Computed values

Q: What does r²SCAN give for AgGaSe2 (I-42d) (on the lattice of AgGaS2)?
A: The calculated smallest direct gap is 1.270 eV.
When unstrained AgGaSe2 (I-42d) is measured, the band gap is 1.83 eV (direct).

Task: estimate the GGA-PBEsol result for orthorhombic Ba1 O6 Pb1 Ti2 (Amm2, No. 38).
Answer: calculated smallest direct gap 1.768 eV